yttrium oxytelluride in I4/mmm, -0.8% biaxial strain in the (110) plane by DFT-r2SCAN => minimum optical phonon frequency ω_min at the Γ point (imaginary modes negative) 67.29 cm-1
IrIn6 in P4/mmm, +3% biaxial strain in the (110) plane, other dimensions held by DFT-PBEsol => minimum optical phonon frequency ω_min at the Γ point (imaginary modes negative) 18.14 cm-1
rubidium sodium thorium oxide Rb2Na2ThO4 in C2/m by DFT-r2SCAN => minimum optical phonon frequency ω_min at the Γ point (imaginary modes negative) 65.82 cm-1, direction-averaged optical dielectric constant 3.009, directionally averaged long-wavelength refractive index 1.735
CdHg4S3Te2 in R3m by PET-MAD-S 1.6 (machine-learned potential) => minimum optical phonon frequency ω_min at the Γ point (imaginary modes negative) 16.54 cm-1